Computed values

Mn2CoAl (No. 99)
functional: HSE06
remark: doubtful: it relaxed to a cell whose proportions differ from the given one's by over 8%
calculated band gap: 0.00 eV

Zr3GeO8 (No. 215)
functional: SCAN
calculated band gap: 4.51 eV

BaSr2NiO4 (C2/c), at 2.5 GPa
functional: HSE06
calculated band gap: 3.20 eV

LiAlI4 (lithium aluminum iodide) (No. 82)
functional: DD-r2SCANH
calculated band gap: 5.98 eV

B2Al3P2As3 (R3m)
functional: AM05
calculated band gap: 0.52 eV

InGa3As3Sb (No. 156)
functional: PBEsol
calculated band gap: 0.00 eV

Cd2OTe (No. 122), under biaxial strain of +3% in the (001) plane, other dimensions fixed
functional: r2SCAN
calculated band gap: 0.00 eV

CuF2 (copper difluoride) (No. 64)
functional: HSE03
calculated band gap: 3.68 eV

Hg3STeSe (No. 9)
functional: HSE06
calculated band gap: 0.00 eV

Cu5Au (No. 10)
functional: HSE06
calculated band gap: 0.00 eV

1T-palladium diselenide
functional: r2SCAN-L
calculated band gap: 0.00 eV
observed: PdSe2 (Pbca): band gap = 0.4 eV (thermal gap)

Cu4Zn2Si2Se5S3 (P1)
functional: HSE12
calculated band gap: 2.49 eV